Simulation summary

Zr3Cu4Al2 (C2/m)
functional: DFT-r2SCAN
resistivity times mean free path along worst axis: 24.5 ×10⁻¹⁶ Ω m²

Zn₂AgMg₂ (C2/c)
functional: DFT-r2SCAN
nearest neighbours (Zn–Zn): 2.59 Å
nearest neighbours (Ag–Zn): 2.66 Å
nearest neighbours (Mg–Zn): 2.80 Å

MnSrPF (P4/nmm)
functional: DFT-r2SCAN
largest spin moment within a sphere: 3.74 μB

tetraphosphorus octoxide (P₄O₈) (C2/c)
functional: r2SCAN+rVV10
volume: 13.2 Å³/atom